Calculated properties

Compound  System  Theory  Remark  Result
SiCl₄ adsorbate on a clean In₀.₅Ga₀.₅As(110) substrate  coverage 0.69 per nm², intact  ωB97M-V//r2SCAN+rVV10  the same calculation in r2SCAN+rVV10 missed its lab check; the alloy is an ordered stand-in; at best metastable, as a reacted form is lower in r2SCAN+rVV10  binding energy to the surface (negative if bound) -0.60 eV
N2H4 adsorbed on bare Pt(111)  coverage 0.94 per nm², intact  r2SCAN+rVV10  this method missed its lab check  binding energy to the surface (negative if bound) -1.71 eV
Ru(EtCp)2 adsorbed on β-Si3N4(0001) with 6.0 NH2 and 6.0 NH per nm²  coverage 0.67 per nm², intact  HSE06-D3//r2SCAN+rVV10  not checked against measurements  binding energy to the surface (negative if bound) -0.88 eV
SiBr₂(ads) on hex. MoSi₂(10-11) (Si-term.)  -  r2SCAN+rVV10//rev-vdW-DF2  the same calculation in rev-vdW-DF2 missed its lab check; some starts fell apart, so it may be short-lived  ΔE_ads (negative for stable adsorption) -2.78 eV; formation energy relative to HBr(g), SiH₄(g) and H₂(g) -2.73 eV
adsorbed SiI₂ on Si-terminated tetragonal WSi₂(112)  -  r2SCAN+rVV10//rev-vdW-DF2  the same calculation in rev-vdW-DF2 missed its lab check; a pose with a barely broken bond is lower; some starts fell apart, so it may be short-lived  ΔE_ads (negative for stable adsorption) -2.84 eV; formation energy relative to HI(g), SiH₄(g) and H₂(g) -2.66 eV
hexafluorobutadiene adsorbed on amorphous InGaZnO4 with 6.9 OH per nm²  coverage 0.86 per nm², intact  RPBE-D3//r2SCAN+rVV10  not checked against measurements; electrons probably enter the slab's conduction band, so it's sensitive to the cell and method; a lower structure may have been missed; one small patch, and a learned potential made the glass; the surface is metastable, as it has a lower form; a bond of the surface opens  binding energy to the surface (negative if bound) -1.75 eV
C2H4 adsorbed on Mo(110), with half a layer of O in threefold hollows (2×1)  coverage 0.89 per nm², intact  r2SCAN+rVV10  not checked against measurements; a bond of the surface opens  binding energy to the surface (negative if bound) -1.38 eV
SiHCl₃ on the mixed cobalt/silicon-terminated CoSi₂ (110) surface  -  RPBE//rev-vdW-DF2  the same calculation in rev-vdW-DF2 missed its lab check; some starts fell apart, so it may be short-lived  ΔE_ads (negative for stable adsorption) 0.24 eV; formation energy relative to HCl(g), SiH₄(g) and H₂(g) -1.90 eV
CpH adsorbed on Si-terminated TiSi(210) (axes b < c < a)  -  optB88-vdW//rev-vdW-DF2  the same calculation in rev-vdW-DF2 missed its lab check  ΔE_ads (negative for stable adsorption) -0.93 eV; formation energy relative to CH₄(g) and H₂(g) 5.05 eV
Ta(NMe2)5 adsorbed on Si(100)-(2×1), with one F on each dimer atom  coverage 0.85 per nm², intact  r2SCAN+rVV10  not checked against measurements; at best metastable, as a reacted form is lower in r2SCAN+rVV10  binding energy to the surface (negative if bound) -0.99 eV
HNMe2 adsorbed on bare InP(110)  coverage 0.68 per nm², intact  rev-vdW-DF2//r2SCAN+rVV10  the same calculation in r2SCAN+rVV10 missed its lab check  binding energy to the surface (negative if bound) -1.28 eV
CO₂ adsorbed on the Ir(111) surface  -  rev-vdW-DF2  this method missed its lab check  ΔE_ads (negative for stable adsorption) -0.17 eV; formation energy relative to H₂O(g), CH₄(g) and H₂(g) 1.81 eV
SiCl₃CH₂CHCH₂* on the Si-terminated RhSi(011) surface (MnP structure type, axes b < a < c)  -  optB88-vdW//rev-vdW-DF2  the same calculation in rev-vdW-DF2 missed its lab check  ΔE_ads (negative for stable adsorption) -1.23 eV; reaction energy of formation from gaseous CH₄, SiH₄, HCl and H₂ -0.92 eV
AlCl₂F on the mixed aluminum/rhodium-terminated RhAl (110) surface  -  rev-vdW-DF2  this method missed its lab check; some starts fell apart, so it may be short-lived  ΔE_ads (negative for stable adsorption) -2.04 eV; reaction energy to form it from solid aluminum and gaseous HCl, HF and H₂ -5.29 eV
HCl adsorbed at aminated monoclinic HfO₂(001) (bridging NH₂: 3.8 nm⁻², bridging OH: 3.8 nm⁻²)  coverage 0.95 per nm², intact  RPA@PBEsol//r2SCAN+rVV10  not checked against measurements; the surface is metastable, as it has a lower form; at best metastable, as a reacted form is lower in r2SCAN+rVV10  binding energy to the surface (negative if bound) -0.17 eV
SiF₂ surface species on a TaSi₂(10-12) slab with silicon termination  -  r2SCAN+rVV10//rev-vdW-DF2  the same calculation in rev-vdW-DF2 missed its lab check  ΔE_ads (negative for stable adsorption) -2.11 eV; formation energy relative to HF(g), SiH₄(g) and H₂(g) -2.96 eV